Task: estimate the transition-state theory on optB88-vdW//r2SCAN+rVV10 result for the reaction O-H* + Hf(OtBu)4 → O-Hf(OtBu)3* + tBuOH (Hf(OtBu)4 = tetrakis(tert-butoxo)hafnium) at a full inhibitor layer of bis(dimethylamino)dimethylsilane (bound by SiMe2(NMe2)2 + H* → SiC4H12N* + C2H7N; 2.1 per nm²), less one molecule per cell, on amorphous SiO2 surface with an OH density of 4.1 nm⁻² (1.45 nm² supercell, gas pressure 10 Pa) (remark: not checked against measurements; one patch of a glass that a learned potential made; the reference layer relaxed to a lower form; the slab has a lower form; with estimated vibrations).
Answer: log10 of the reverse rate constant in s⁻¹ (250 °C) 9.6, Arrhenius activation energy of desorption of the gaseous product (250 °C) 0.28 eV, log10 of the rate constant of desorption of the gaseous product in s⁻¹ (250 °C) 11.8 and log10 of the reaction probability per collision (250 °C) -0.8

Task: estimate the transition-state theory on r2SCAN+rVV10 result for the reaction MoCp2H2 → MoH(C5H5)2* + H* (MoCp2H2 = bis(cyclopentadienyl)dihydridomolybdenum) at a full inhibitor layer of acetylacetone (enol) (bound by Hacac → C5H7O2* + ½ H2; 2.7 per nm²), less one molecule per cell, on bare W(110) (1.48 nm² cell, gas at 10 Pa) (remark: not checked against measurements; an unconfirmed saddle; with estimated vibrations).
Answer: log10 of the reverse rate constant in s⁻¹ (250 °C) 12.4 and log10 of the reaction probability per collision (250 °C) 0.0

Task: estimate the transition-state theory on optB88-vdW//r2SCAN+rVV10 result for the reaction WCl5 → WCl4* + Cl* at a full inhibitor layer of aniline (bound by aniline → C6H6N* + ½ H2; 4.5 per nm²), less one molecule per cell, on bare TiN(100) surface (1.78 nm² supercell, gas pressure 10 Pa) (remark: not checked against measurements; from a constrained structure, not a true saddle; with estimated vibrations).
Answer: log10 of the reverse rate constant in s⁻¹ (400 °C) 4.5 and log10 of the reaction probability per collision (400 °C) 0.0

Q: What does transition-state theory on rev-vdW-DF2//r2SCAN+rVV10 give for the reaction MoCl5 → MoCl4* + Cl* at a full inhibitor layer of pivalic acid (bound by tBuCOOH + OH* → C5H9O2* + H2O; 3.6 per nm²), less one molecule per cell, on amorphous Al2O3 surface with an OH density of 7.2 nm⁻² (1.11 nm² supercell, gas pressure 10 Pa) (remark: not checked against measurements; a surface atom is drawn up, over an unknown barrier; from a constrained structure, not a true saddle; in the adsorbed product the ligand only bridges to the surface; one patch of a glass that a learned potential made; other bonds change too; the constraint may raise the top; the slab has a lower form; with estimated vibrations)?
A: The log10 of the reverse rate constant in s⁻¹ (400 °C) is -2.7.

Q: What does transition-state theory on HSE06-D3(BJ)//r2SCAN+rVV10 give for the reaction O-H* + SiPh(OMe)3 → O-SiPh(OMe)2* + MeOH (SiPh(OMe)3 = trimethoxy(phenyl)silane) on amorphous HfO2 surface with an OH density of 6.7 nm⁻² (1.19 nm² supercell, gas pressure 10 Pa) (remark: r2SCAN+rVV10 missed its lab check on sticking probabilities; one patch of a glass that a learned potential made; the saddle covers only part of the step)?
A: The log10 of the reverse rate constant in s⁻¹ (250 °C) is 7.6 and the log10 of the reaction probability per collision (250 °C) is 0.0.

Q: What does transition-state theory on optB88-vdW//r2SCAN+rVV10 give for the reaction N-H* + SiHCl3 → N-SiHCl2* + HCl on amorphous Si3N4 surface with 4.3 NH2 nm⁻² and 4.3 NH nm⁻² (1.16 nm² supercell, gas pressure 10 Pa) (remark: r2SCAN+rVV10 missed its lab check on sticking probabilities; its edge-sharing tetrahedra may be unusually reactive; one patch of a glass that a learned potential made; the adsorbed by-product has given its proton to another atom; the slab has a lower form)?
A: The log10 of the reverse rate constant in s⁻¹ (250 °C) is 7.5.

Q: What does transition-state theory on optB88-vdW//r2SCAN+rVV10 give for the reaction Ti(NMe2)4 → C8H23N4Ti* + H* (by C-H scission; Ti(NMe2)4 = tetrakis(dimethylamido)titanium) at a full inhibitor layer of acetic acid (bound by AcOH → C2H3O2* + ½ H2; 7.6 per nm²), less one molecule per cell, on Ru(0001) (clean surface) (1.57 nm² supercell, gas pressure 10 Pa) (remark: not checked against measurements; a product has no bond to the surface, and might desorb; with estimated vibrations)?
A: The log10 of the reverse rate constant in s⁻¹ (250 °C) is 7.5.

Task: estimate the transition-state theory on rev-vdW-DF2//r2SCAN+rVV10 result for the reaction SiH4 → SiH3* + H* on Cu(111) (clean surface) (0.88 nm² supercell, gas pressure 10 Pa) (remark: this method missed its lab check on sticking probabilities; the saddle may be that of another motion).
Answer: log10 of the reverse rate constant in s⁻¹ (250 °C) 8.3 and log10 of the reaction probability per collision (250 °C) -0.7

Task: estimate the transition-state theory on HSE06-D3(BJ)//r2SCAN+rVV10 result for the reaction MoCl5 → MoCl4* + Cl* (with one of the surface's O pulled off it and onto the Mo) on amorphous TiO2 with 4.1 OH per nm² (1.46 nm² cell, gas at 10 Pa) (remark: r2SCAN+rVV10 missed its lab check on sticking probabilities; a higher saddle may lie on the way; one patch of a glass that a learned potential made; other bonds change too).
Answer: log10 of the reverse rate constant in s⁻¹ (250 °C) 3.8

Q: What does transition-state theory on rev-vdW-DF2//r2SCAN+rVV10 give for the reaction CF3COOH → C2OF3* + O* + H* (in which further bonds part too) on Mo(110) (clean surface) (1.12 nm² supercell, gas pressure 10 Pa) (remark: this method missed its lab check on sticking probabilities; other bonds change too)?
A: The log10 of the reverse rate constant in s⁻¹ (250 °C) is -17.4.

Task: estimate the transition-state theory on optB88-vdW//r2SCAN+rVV10 result for the reaction C6H6N* + H2O → aniline + OH* at a full inhibitor layer of aniline (bound by aniline → C6H6N* + ½ H2; 2.0 per nm²) on Co(0001) (clean surface) (1.47 nm² supercell, gas pressure 10 Pa) (remark: r2SCAN+rVV10 missed its lab check on layers' densities and losses; an unconfirmed saddle; the reference surface isn't in its lowest form; the saddle covers only part of the step; the top comes before the co-reactant splits; with estimated vibrations).
Answer: log10 of the reverse rate constant in s⁻¹ (250 °C) 11.8 and log10 of the reaction probability per collision (250 °C) -2.8

Q: What does transition-state theory on rev-vdW-DF2//r2SCAN+rVV10 give for the reaction O-H* + Ru(tmm)(CO)3 → O-Ru(CO)3(tmm·H)* (Ru(tmm)(CO)3 = tricarbonyl(trimethylenemethane)ruthenium) at a full inhibitor layer of bis(dimethylamino)dimethylsilane (bound by SiMe2(NMe2)2 + H* → SiC4H12N* + C2H7N; 1.9 per nm²), less one molecule per cell, on disordered RuO2/Ru(0001) with 3.8 OH nm⁻², a stand-in for ruthenium's native oxide (1.57 nm² supercell, gas pressure 10 Pa) (remark: not checked against measurements; from a constrained structure, not a true saddle; its electronic state is in doubt; one patch of a glass that a learned potential made; other bonds change too; the true top may be higher; with estimated vibrations)?
A: The log10 of the reverse rate constant in s⁻¹ (250 °C) is 3.5.

Q: What does transition-state theory on rev-vdW-DF2//r2SCAN+rVV10 give for the reaction N-H* + MoOF4 → N-MoOF3* + HF on AlN(0001) surface terminated by NH2 on three quarters of the top Al and by NH3 on the remaining quarter (1.00 nm² supercell, gas pressure 10 Pa) (remark: this method missed its lab check on sticking probabilities; an unconfirmed saddle; other bonds change too; the polar slab has an unscreened field; the saddle may be that of another motion; with estimated vibrations)?
A: The log10 of the reverse rate constant in s⁻¹ (250 °C) is 3.8 and the log10 of the reaction probability per collision (250 °C) is -3.0.

Q: What does transition-state theory on r2SCAN+rVV10 give for the reaction C6H6N* + H2 → aniline + H* at a full inhibitor layer of aniline (bound by aniline + OH* → C6H6N* + H2O; 3.6 per nm²) on native cobalt oxide, modelled as wurtzite CoO(0001) with 5.7 bridging OH/nm² (1.40 nm² supercell, gas pressure 10 Pa) (remark: this method missed its lab check on layers' densities and losses; the reference surface relaxed to a lower form; the surface rearranged as it relaxed)?
A: The log10 of the reverse rate constant in s⁻¹ (250 °C) is 10.4, the Arrhenius activation energy of desorption of the gaseous product (250 °C) is 0.91 eV, the log10 of the prefactor of desorption of the gaseous product in s⁻¹ (250 °C) is 18.0, the log10 of the rate constant of desorption of the gaseous product in s⁻¹ (250 °C) is 9.2 and the log10 of the reaction probability per collision (250 °C) is -8.2.

Task: estimate the transition-state theory on r2SCAN+rVV10 result for the reaction Ru(dmbd)(CO)3 → Ru(dmbd)(CO)2* + CO (Ru(dmbd)(CO)3 = tricarbonyl(2,3-dimethylbutadiene)ruthenium) on OH-terminated a-MoO3 (4.1 OH/nm²) as a model for molybdenum native oxide (1.46 nm² supercell, gas pressure 10 Pa) (remark: this method missed its lab check on sticking probabilities; an approximate top, which may be no true saddle; its electronic state is in doubt; one patch of a glass that a learned potential made).
Answer: log10 of the reverse rate constant in s⁻¹ (250 °C) 10.4 and log10 of the reaction probability per collision (250 °C) -6.4

Task: estimate the transition-state theory on rev-vdW-DF2//r2SCAN+rVV10 result for the reaction O-H* + HfCl4 → O-HfCl3* + HCl at a full inhibitor layer of acetic acid (bound by AcOH + OH* → C2H3O2* + H2O; 3.9 per nm²), less one molecule per cell, on amorphous Ta2O5 surface with an OH density of 4.7 nm⁻² (1.27 nm² supercell, gas pressure 10 Pa) (remark: not checked against measurements; one patch of a glass that a learned potential made; other bonds change too; the slab has a lower form; with estimated vibrations).
Answer: log10 of the reverse rate constant in s⁻¹ (250 °C) 10.1, Arrhenius activation energy of desorption of the gaseous product (250 °C) 0.35 eV and log10 of the rate constant of desorption of the gaseous product in s⁻¹ (250 °C) 12.1